DFT results

With B3LYP-D4/C-PCM, we obtain for the third transition state in the aqueous cleavage of the Si-Si bond of Si(OH)3-SiH2PH2 (a cluster model of phosphorus-doped silicon) by HF2⁻ (3 further explicit waters, etchant at 1 mol/L, associative path; at this point: H transfer) a Si(central)–Si(leaving) bond length of 4.019 angstrom and an imaginary frequency (absolute value) of 895 cm⁻¹. Calculations on the loss of one H atom from adsorbed HCHO to the Ru(0001) surface, leaving HCO* and H*, at a CH2CHCHCH2 precoverage of 2.0 per nm² (1.02 nm² cell) with optB88-vdW//rev-vdW-DF2 (remark: the same calculation in rev-vdW-DF2 missed its lab check on clean surfaces' barriers; any barrier to entering the layer is left out) yield a TS energy vs. gas-phase reactant of -1.17 eV. With r2SCAN+rVV10, we obtain for ZrO2 with the monoclinic P21/c structure, Eu acceptors on 6.25% of the cation sublattice, O-site vacancies (1.56%) providing charge compensation (stress-free, one quasi-random Zr30Eu2O63 cell) (remark: not checked against measurements) a shortest axis of the pseudocubic unit cell of 5.175 angstrom, an intermediate pseudocubic lattice parameter of 5.235 angstrom and a pseudocubic long-axis length of 5.334 angstrom. Calculations on Ge-Ge bond oxidation by ClO⁻ in water (Ge cluster model GeH(GeH3)2-GeH3) (3 further explicit waters, etchant at 1 mol/L, one-step oxidation) with ωB97M-V/SMD//B3LYP-D4 (remark: this method missed its lab check; only the oxidant's O transfer was searched, and its Cl transfer may be much faster; ωB97M-V's barriers for Ge and SiGe are far above those from measured etch rates) yield an activation free energy at 25 °C (largest rise from the reactants or any earlier minimum) of 123.2 kJ mol⁻¹, a common logarithm of the transition-state theory (TST) rate per bond per second in 1 molar etchant at 25 °C of -8.8 and a base-10 logarithm of the second-order rate constant per bond in L/(mol·s) from the Eyring equation at 25 °C and infinite dilution of -8.8. With PBEsol on HSE06 geometries, we obtain for In on Hf's site in HfO2 (Pca21) (charge -2, spin 1/2, about C1 symmetry, nucleus: Hf with 7 O at 2.03 to 2.29 Å, 3.67 Å from the atom with the most spin) (remark: this charge is never the stable one; the electron may be partly the host's own) a Voronoi spin population of the atom of 0.018 electrons. With r2SCAN+rVV10 with PBEsol's Born charges and ε∞, we obtain for the 8-formula-unit perovskite BaZrO3 cell containing 1 Ba in place of Zr and 1 vacant O site (lowest arrangement found, stress-free, space group P1, pseudocubic axes a ≤ b ≤ c, single domain at 0 K and fixed strain) (remark: not checked against measurements; seems to include a switch that may be irreversible; the cell is polar, so this may be a frozen ferroelectric's response) a large-signal permittivity along c over ±1 MV/cm of 75.3, an induced polarization at 1 MV/cm in the stiffer direction along the c axis of 4.32 μC/cm², a stored energy density at 1 MV/cm along c (stiffer field polarity) of 2.08 J/cm³, a field-induced polarisation along c at 1 MV/cm, softer sense of 8.83 μC/cm² and a capacitive energy density at a c-axis field of 1 MV/cm (dielectrically softer polarity) of 2.42 J/cm³. With ωB97M-V/SMD//B3LYP-D4, we obtain for the cleavage of the Ge–Ge bond in Ge(OH)2F-GeH3 (Ge cluster model) by F⁻ in aqueous solution (3 further explicit waters, etchant at 1 mol/L, associative path) (remark: this method missed its lab check) a ΔE_elec of the reactant complex vs. separated reactants of -52.3 kJ mol⁻¹, a TS1 electronic energy relative to infinitely separated reactants (Ge-O bond forming, H transferring) of 54.0 kJ mol⁻¹, an electronic energy of intermediate 1 (adduct) referenced to the infinitely separated reactants of -42.6 kJ mol⁻¹, an electronic energy of TS2 (Ge–F bond formation) relative to separated reactants of 28.5 kJ mol⁻¹, a relative electronic energy of the second intermediate (adduct, separated reactants set to zero) of -15.0 kJ mol⁻¹ and an electronic energy of the third transition state relative to the separated reactants (Ge-Ge breaks) of 65.7 kJ/mol. With PBEsol ΔSCF on r2SCAN+rVV10 geometries, we obtain for a Mg atom (bonded to 6 C, and to N of the surface) of intact adsorbed MgCp2 on bare TiN (100) substrate (coverage 0.86 per nm²) (remark: not checked against measurements; partly dissociated, with a bond stretched by over 18%) a core-level Mg 2p3/2 binding-energy shift (relative to Mg bonded to 10 C in gaseous MgCp2, after adding the adsorbate-free surface's work function) of -2.33 eV.